- AcAlRuO6 [P-31c]: DFT (r2SCAN) size of the spin moment per ruthenium atom with spin-orbit interaction included 1.00 μB
- H<sub>18</sub>I<sub>6</sub>N<sub>6</sub>Ni [C2/c]: r2SCAN+U+rVV10 size of the spin moment per nickel atom with spin-orbit interaction included 1.69 μB
- AcAl<sub>2</sub>CrO<sub>6</sub> [C2/c]: r2SCAN+U size of the spin moment per chromium atom with spin-orbit interaction included 2.47 μB, net μ<sub>spin</sub> (SOC) 3.00 μB per formula unit
- CoMn<sub>2</sub>Pt<sub>8</sub> [C2/m]: DFT (r2SCAN) size of the spin moment per manganese atom with spin-orbit interaction included 3.99 μB, size of the spin moment per cobalt atom with spin-orbit interaction included 2.27 μB, net μ<sub>spin</sub> (SOC) 2.99 μB per formula unit